Computed values

r²SCAN+rVV10 run on GeS (P3m1) finished: 11 component of the elastic stiffness tensor in Voigt notation = 91.1 GPa, 12 component of the elastic stiffness tensor in Voigt notation = 22.5 GPa, 13 component of the elastic stiffness tensor in Voigt notation = 11.8 GPa, 33 component of the elastic stiffness tensor in Voigt notation = 20.6 GPa, 44 component of the elastic stiffness tensor in Voigt notation = 8.9 GPa, 14 component of the elastic stiffness tensor in Voigt notation = 1.1 GPa
r2SCAN run on Pd3RhGe2 (Pmc2_1) finished: 400–700 nm absorption cross section per volume of a sphere in water in the small-particle limit = 15 μm²/μm³, 700–1350 nm absorption cross section per volume of a sphere in water in the small-particle limit = 4.7 μm²/μm³